Calculated properties

[r²SCAN] Sc2MgCSb in P4/mmm, No. 123: average Sc Bader charge = 1.56 e, average Mg Bader charge = 1.61 e, average C Bader charge = -2.58 e, average Sb Bader charge = -2.15 e
[r²SCAN] Sr3Hf2TiO9 in P-3m1, No. 164: average Sr Bader charge = 1.64 e, average Hf Bader charge = 2.67 e, average Ti Bader charge = 2.37 e, average O Bader charge = -1.40 e
[r2SCAN+rVV10] Rb3Pa2Se5Cl2 in I4/mmm, No. 139: average Rb Bader charge = 0.85 e, average Pa Bader charge = 2.20 e, average Se Bader charge = -1.09 e, average Cl Bader charge = -0.76 e
[r2SCAN+rVV10] C4H11GaN2S2 in P21/c, No. 14: average N Bader charge = -1.12 e, average H Bader charge = 0.16 e, average Ga Bader charge = 1.31 e, average C Bader charge = 0.30 e, average S Bader charge = -1.03 e
[r2SCAN+rVV10] ordered BaI1.5Br0.5 in C2/m, No. 12: average Ba Bader charge = 1.53 e, average I Bader charge = -0.75 e, average Br Bader charge = -0.80 e
[r2SCAN+rVV10] La2PtAs in Cmcm, No. 63: average La Bader charge = 1.58 e, average Pt Bader charge = -1.50 e, average As Bader charge = -1.66 e
[r²SCAN] SrCuSbS3 in Pbam, No. 55: average Sr Bader charge = 1.56 e, average Cu Bader charge = 0.47 e, average Sb Bader charge = 1.16 e, average S Bader charge = -1.07 e
[r²SCAN] Sr10(PO4)6S in P-3, No. 147: average Sr Bader charge = 1.67 e, average P Bader charge = 3.86 e, average O Bader charge = -1.60 e, average S Bader charge = -1.50 e
[r²SCAN] Mg6IrPd5 in Cmmm, No. 65: average Mg Bader charge = 1.59 e, average Ir Bader charge = -2.23 e, average Pd Bader charge = -1.46 e
[r²SCAN] CrRh2O6 in P-31m: average Cr Bader charge = 2.04 e, average Rh Bader charge = 1.66 e, average O Bader charge = -0.89 e
[r2SCAN+rVV10] CdZnTe2 in R3m: average Cd Bader charge = 0.58 e, average Zn Bader charge = 0.62 e, average Te Bader charge = -0.60 e
[r²SCAN] Ti5P3 in Pnma, No. 62: average Ti Bader charge = 1.17 e, average P Bader charge = -1.94 e
[r²SCAN] Y2Pt3CuSn4 in P-4m2, No. 115: average Y Bader charge = 1.79 e, average Pt Bader charge = -1.55 e, average Cu Bader charge = -0.24 e, average Sn Bader charge = 0.33 e
[r2SCAN+rVV10] KLiI2Br6 in P1: average K Bader charge = 0.86 e, average Li Bader charge = 0.91 e, average I Bader charge = 0.52 e, average Br Bader charge = -0.47 e
[r²SCAN] MgTiRhIr in F-43m: average Mg Bader charge = 1.60 e, average Ti Bader charge = 1.57 e, average Rh Bader charge = -1.24 e, average Ir Bader charge = -1.94 e
[r2SCAN+U] Ti6O7 in P-1, No. 2: average Ti Bader charge = 1.60 e, average O Bader charge = -1.37 e
[r²SCAN] PmHTe in P-6m2: average Pm Bader charge = 1.74 e, average H Bader charge = -0.62 e, average Te Bader charge = -1.12 e
[r²SCAN] Cu2Ag3In4 in C2/m, No. 12: average Cu Bader charge = -0.23 e, average Ag Bader charge = -0.23 e, average In Bader charge = 0.29 e
[r²SCAN] BaTiSi2O7 in C2, No. 5: average Ba Bader charge = 1.62 e, average Ti Bader charge = 2.41 e, average Si Bader charge = 3.31 e, average O Bader charge = -1.52 e
[r²SCAN] TiAs2 in Pnnm, No. 58: average Ti Bader charge = 1.43 e, average As Bader charge = -0.71 e
[r²SCAN] Sc2(SO3)3 in P63/m: average Sc Bader charge = 2.19 e, average S Bader charge = 2.68 e, average O Bader charge = -1.38 e
[r2SCAN+rVV10] C13H12N4O in P-1, No. 2: average C Bader charge = 0.35 e, average H Bader charge = 0.07 e, average O Bader charge = -1.20 e, average N Bader charge = -1.05 e
[r2SCAN+rVV10] C25H27N3O4 in P1, No. 1: average C Bader charge = 0.16 e, average H Bader charge = 0.06 e, average O Bader charge = -0.85 e, average N Bader charge = -0.73 e
[r2SCAN+rVV10] K2ThI2Br4 in I4/mmm, No. 139: average K Bader charge = 0.90 e, average Th Bader charge = 2.36 e, average I Bader charge = -0.68 e, average Br Bader charge = -0.70 e